Computed values

Within r²SCAN, SrPb$_{3}$Te$_{4}$ (space group Cmmm, no. 65) is found to have a lattice parameter along the a axis of 9.322 Å, a cell length b of 13.18 Å and a c lattice constant of 4.653 Å.